{"formula": "180° ferroelectric domain wall parallel to (010) in the polar orthorhombic (Pca2_1) phase of ZrO2", "case": "tetragonal mode keeps its sign, polar-layer registry maintained, lattice strain of +3% in a and 0% in b, normal to the polar direction", "xc": "HSE06 on r2SCAN+rVV10 geometries", "remark": "not checked against measurements", "domain wall energy [mJ/m²]": 208.5, "Eb for whole-wall migration by one step, oxygen staying within its cation tetrahedron [mJ/m²]": 38.4}
{"formula": "180° ferroelectric domain wall parallel to (100) in the polar orthorhombic (Pca2_1) phase of Hf0.5Zr0.5O2", "case": "with the tetragonal pattern reversed and the polar layers in register, cations ordered in planes that alternate along a", "xc": "r²SCAN", "remark": "not checked against measurements", "domain wall energy [mJ/m²]": 260.9, "wall-migration energy barrier for a single step of the entire wall, with O moving across the cation plane [mJ/m²]": 55.1, "polarization change across the domain wall, with oxygen crossing the cation plane [μC/cm²]": 137.1}
{"formula": "180° domain wall on the (100) plane in tetragonal PbTiO3", "xc": "PBEsol", "remark": "not checked against measurements", "domain wall energy [mJ/m²]": 231.9, "domain-wall sideways-motion barrier per unit area (entire wall advancing one step) [mJ/m²]": 192.4, "ΔP across the domain wall [μC/cm²]": 204.2}
{"formula": "180° ferroelectric domain wall parallel to (100) in the polar orthorhombic (Pca2_1) phase of HfO2", "case": "tetragonal distortion pattern preserved, polar layers offset by half a unit cell, strain perpendicular to the polar axis of 0% along a and -1.5% along b", "xc": "HSE06 on r2SCAN+rVV10 geometries", "remark": "not checked against measurements", "domain wall energy [mJ/m²]": 428}
{"formula": "180° ferroelectric domain wall lying in the (10-10) plane of wurtzite ZnO", "case": "zigzag-type domain wall, IDB* configuration, strained biaxially by +5% transverse to the polar axis", "xc": "HSE06 on r2SCAN+rVV10 geometries", "remark": "not checked against measurements", "domain wall energy [mJ/m²]": 104.9, "domain-wall sideways-motion barrier per unit area (entire wall advancing one step) [mJ/m²]": 99.6}
{"formula": "180° ferroelectric domain wall lying in the (11-20) plane of wurtzite AlN", "case": "armchair-type inversion domain boundary (IDB)", "xc": "HSE06 on r2SCAN+rVV10 geometries", "remark": "not checked against measurements", "domain wall energy [mJ/m²]": 289.2, "domain-wall sideways-motion barrier per unit area (entire wall advancing one step) [mJ/m²]": 301.5}
{"formula": "the 180° domain wall on (110) in tetragonal BaTiO3", "case": "at -1% biaxial strain across the polar axis", "xc": "LDA on r2SCAN+rVV10 geometries", "remark": "not checked against measurements", "domain wall energy [mJ/m²]": 19.7}
{"formula": "180° ferroelectric domain wall lying in the (11-20) plane of wurtzite GaN", "case": "armchair IDB, +2% biaxial strain in the c-plane", "xc": "HSE06 on r2SCAN+rVV10 geometries", "remark": "not checked against measurements", "domain wall energy [mJ/m²]": 319.7, "domain-wall sideways-motion barrier per unit area (entire wall advancing one step) [mJ/m²]": 275.1}
{"formula": "the head-to-tail 90° domain wall on (011) in polar orthorhombic (Pca21) Hf0.75Zr0.25O2", "case": "a twin that exchanges b and c, by the operation (a,c,b), cations ordered with one Zr in each 12-atom cell", "xc": "HSE06 on r2SCAN+rVV10 geometries", "remark": "not checked against measurements", "domain wall energy [mJ/m²]": 299.3, "Eb for whole-wall migration by one step, oxygen staying within its cation tetrahedron [mJ/m²]": 10.2}